Calculations on a Te-I(0001) slab (11.9-Å-thick slab) with PBEsol yield a distance between the film's outermost nuclei of 9.493 Å. With r2SCAN, we obtain for a CdH2(111) slab in Fm-3m (11.7-Å-thick slab) (remark: doubtful: the cells may differ in a second way, such as a distortion that only some of them made, so their differences needn't come from the stated change) a distance between the film's outermost nuclei of 11.49 Å and a shortest distance between two atoms of 1.724 Å. With PBE, we obtain for a MgLiH3(11-20) slab in R3c (9.9-Å-thick slab) a distance between the film's outermost nuclei of 9.494 Å and a shortest distance between two atoms of 1.809 Å. Calculations on a delta-TiH2(110) slab in Fm-3m (10.8-Å-thick slab) with r2SCAN yield a distance between the film's outermost nuclei of 9.480 Å and a shortest distance between two atoms of 1.785 Å. Calculations on a CoVZr2H6(010) slab in Amm2 (3.6-Å-thick slab) with PBE yield a distance between the film's outermost nuclei of 2.404 Å and a shortest distance between two atoms of 1.612 Å. With PBE, we obtain for the (111) surface of Cu2O in Pn-3m (9.9 Å film) (remark: doubtful) a distance between the film's outermost nuclei of 8.877 Å. With PBEsol, we obtain for a cubic Li2S(111) slab (13.1-Å-thick slab) (remark: doubtful) a distance between the film's outermost nuclei of 11.24 Å and a shortest distance between two atoms of 2.416 Å. Calculations on the (001) surface of Li4NH in I41/a (7.4 Å film) with r2SCAN yield a distance between the film's outermost nuclei of 6.637 Å and a shortest distance between two atoms of 1.852 Å. With PBE, we obtain for an YAuS2(11-20) slab in P3m1 (11.0-Å-thick slab) a distance between the film's outermost nuclei of 9.420 Å. Calculations on an alpha-ScHO2(010) slab in Pnma (6.5-Å-thick slab) with PBE yield a distance between the film's outermost nuclei of 5.231 Å and a shortest distance between two atoms of 0.995 Å. Calculations on the (10-10) surface of SrMg2FeH8 in P-3m1 (11.7 Å film) with PBE (remark: doubtful) yield a distance between the film's outermost nuclei of 10.41 Å and a shortest distance between two atoms of 1.569 Å. With LDA, we obtain for a CuMgO2(001) slab in I41/amd (9.1-Å-thick slab) (remark: doubtful) a distance between the film's outermost nuclei of 6.896 Å. With PBE, we obtain for a fcc In(110) slab (11.8-Å-thick slab) a distance between the film's outermost nuclei of 9.831 Å. Calculations on a HFeSe2(100) slab in Pnma (6.0-Å-thick slab) with PBEsol (remark: doubtful) yield a distance between the film's outermost nuclei of 4.953 Å and a shortest distance between two atoms of 1.565 Å. Calculations on the (010) facet of diaspore (HAlO2) (5.7-Å-thick slab) with PBEsol yield a distance between the film's outermost nuclei of 4.879 Å and a shortest distance between two atoms of 1.021 Å. With PBEsol, we obtain for a VTaH(010) slab in Cm (8.0-Å-thick slab) a distance between the film's outermost nuclei of 6.969 Å and a shortest distance between two atoms of 1.736 Å. With PBEsol, we obtain for the (11-20) surface of Y2CH2 in P-3m1 (7.3 Å film) a distance between the film's outermost nuclei of 5.353 Å and a shortest distance between two atoms of 2.123 Å. With PBEsol, we obtain for the (0001) surface of β-Ge3N4 in P63/m (7.7 Å film) a distance between the film's outermost nuclei of 6.851 Å. Calculations on a bcc Fe(001) slab (5.6-Å-thick slab) with PBEsol yield a distance between the film's outermost nuclei of 4.211 Å. Calculations on a rock-salt RbH(110) slab in Fm-3m (12.6-Å-thick slab) with PBEsol yield a distance between the film's outermost nuclei of 10.30 Å and a shortest distance between two atoms of 2.822 Å. With PBE, we obtain for a hexagonal close-packed K(0001) slab (11.7-Å-thick slab) a distance between the film's outermost nuclei of 7.617 Å. Calculations on a fcc Cu(111) slab (8.4-Å-thick slab) with PBE yield a distance between the film's outermost nuclei of 6.235 Å and a shortest distance between two atoms of 2.550 Å. With PBE, we obtain for an α-cristobalite SiO2(001) slab (5.3-Å-thick slab) (remark: doubtful) a distance between the film's outermost nuclei of 4.467 Å. Calculations on an α-CsHF2(100) slab in I4/mcm (6.1-Å-thick slab) with PBEsol yield a distance between the film's outermost nuclei of 4.390 Å and a shortest distance between two atoms of 1.091 Å.